Task: estimate the r²SCAN ΔSCF result for a Ti atom (bonded to 5 N at 2.02 to 2.19 Å and 1 Cl at 2.54 Å; bonded to the added Cl; in the electrode's outer plane) at Cl on O's site (2.3 Å into the monoclinic ZrO2(010) from the electrode's outer plane) in a stack of m-phase ZrO₂(010) film between TiN(001) contacts (remark: atoms' shifts narrowly missed their lab check; one small model of the interface; the stack has a lower, rebuilt form; includes a wider rearrangement of the stack; the stack's own moments are left out).
Answer: change in the same atom's Ti 2p binding energy on introducing the defect -0.20 eV

Task: estimate the PBEsol ΔSCF on r²SCAN geometries result for the N_O-Ti_Hf associate in m-HfO₂ (charge +3, on the O site with 3 Hf at 2.04 to 2.14 Å, atom: Ti with 6 O at 1.91 to 2.51 Å and 1 N at 1.99 Å, part of the defect) (remark: such values missed their lab check, which had only other elements).
Answer: Ti 2p XPS chemical shift vs. Ti on the Hf site (q = 0) 0.15 eV

Q: What does PBEsol ΔSCF on r²SCAN geometries give for the Li_Al-Ti_Al associate in AlN (charge -1, atom: Ti with 4 N at 1.83 to 1.99 Å, part of the defect) (remark: such values missed their lab check, which had only other elements)?
A: The Ti 2p XPS chemical shift vs. Ti on the Al site (q = +1) is -1.20 eV.

Task: estimate the PBEsol ΔSCF on r²SCAN geometries result for a Re_Ti center in tetragonal TiSrO₃ (I4/mcm) (charge +3, atom: Ti with 6 O at 1.92 to 2.00 Å, 5.5 Å from the defect) (remark: such values missed their lab check, which had only other elements).
Answer: Ti 2p core-level shift (CLS) referenced to the ideal bulk crystal 0.10 eV

Task: estimate the PBEsol ΔSCF on r²SCAN geometries result for C on O's site next to Ti on Hf's site in HfZrO4 (Pc) (polar orthorhombic phase, Hf and Zr in alternate (001) planes, charge +2, on the O site with 2 Hf at 2.04 to 2.13 Å and 1 Zr at 2.17 Å, atom: Ti with 6 O at 1.95 to 2.21 Å and 1 C at 1.98 Å, part of the defect) (remark: such values missed their lab check, which had only other elements).
Answer: Ti 2p XPS chemical shift vs. Ti on the Hf site (q = 0) -1.11 eV

Q: What does PBEsol ΔSCF on r²SCAN geometries give for Sr on Zr's site next to Ti on Zr's site in monoclinic ZrO2 (P21/c) (charge -2, atom: Ti with 6 O at 1.78 to 2.19 Å, part of the defect) (remark: such values missed their lab check, which had only other elements)?
A: The Ti 2p XPS chemical shift vs. Ti on the Zr site (q = 0) is -0.55 eV.